DFT results

compound & space group & case & functional & remark & result \\
\hline
Ga4SbAs3 & P-43m & interstitial Ga & a hydrogen-like model (on r²SCAN+rVV10's band mass) & a hydrogen-like estimate & donor transition level below the conduction band minimum 0.01 eV; ionisation energy of the defect's deepest level with respect to the closer band edge 0.01 eV \\
Sb$_{8}$Se$_{3}$S$_{9}$ & P$\bar{1}$, #2 & Zn$_\text{i}$ defect & r²SCAN+rVV10, against HSE06's band edges & - & donor transition level below the conduction band minimum 0.71 eV; ionisation energy of the defect's deepest level with respect to the closer band edge 0.71 eV \\
cubic perovskite ZrBaO$_{3}$ & - & N$_\text{i}$ defect & r²SCAN, against HSE06's band edges & - & donor transition level below the conduction band minimum 3.06 eV; energy of the defect's acceptor level (E$_{VBM}$ = 0) 2.58 eV; ionisation energy of the defect's deepest level with respect to the closer band edge 2.11 eV \\
Bi$_{12}$GeO$_{20}$ & I23, #197 & Na$_\text{i}$ defect & r²SCAN, against HSE06's band edges & - & donor transition level below the conduction band minimum 0.06 eV; ionisation energy of the defect's deepest level with respect to the closer band edge 0.06 eV \\
Mg$_{2}$SrO$_{3}$ & Immm, #71 & Cd$_\text{i}$ defect & r²SCAN, against HSE06's band edges & - & donor transition level below the conduction band minimum 2.04 eV; energy of the defect's acceptor level (E$_{VBM}$ = 0) 4.49 eV; ionisation energy of the defect's deepest level with respect to the closer band edge 2.10 eV \\
HgCu$_{2}$SiTe$_{3}$S & Cm, #8 & F$_\text{i}$ defect & r²SCAN+rVV10, against HSE06's band edges & - & donor transition level below the conduction band minimum 0.56 eV; energy of the defect's acceptor level (E$_{VBM}$ = 0) 0.23 eV; ionisation energy of the defect's deepest level with respect to the closer band edge 0.23 eV \\
Zn$_{3}$CdSe$_{4}$ & P$\bar{4}$3m, #215 & Ni$_\text{i}$ defect & r²SCAN, against HSE06's band edges & - & donor transition level below the conduction band minimum 0.72 eV; ionisation energy of the defect's deepest level with respect to the closer band edge 0.72 eV \\
Ag$_{3}$SbS$_{4}$ & Pmn2$_{1}$, #31 & Cu$_\text{i}$ defect & a hydrogen-like model (on r²SCAN's band mass) & a hydrogen-like estimate & donor transition level below the conduction band minimum 0.02 eV; ionisation energy of the defect's deepest level with respect to the closer band edge 0.02 eV \\
diamond-cubic Ge & Fd$\bar{3}$m, #227 & Ag$_\text{i}$ defect & a hydrogen-like model (on r²SCAN's band mass) & a hydrogen-like estimate & donor transition level below the conduction band minimum 0.01 eV; ionisation energy of the defect's deepest level with respect to the closer band edge 0.01 eV \\
monoclinic Ga$_{2}$O$_{3}$ & - & Pt$_\text{Ga}$ defect & r²SCAN, against HSE06's band edges & - & donor transition level below the conduction band minimum 1.24 eV; ionisation energy of the defect's deepest level with respect to the closer band edge 1.24 eV \\
LaNb7O12 & P21/c & interstitial Ag & r²SCAN, against HSE06's band edges & - & donor transition level below the conduction band minimum 0.46 eV; energy of the defect's acceptor level (E$_{VBM}$ = 0) 0.74 eV; ionisation energy of the defect's deepest level with respect to the closer band edge 0.46 eV \\
In$_{2}$HgCu$_{2}$S$_{5}$ & Cm, #8 & Sn$_\text{Cu}$ defect & a hydrogen-like model (on r²SCAN's band mass) & a hydrogen-like estimate & donor transition level below the conduction band minimum 0.01 eV \\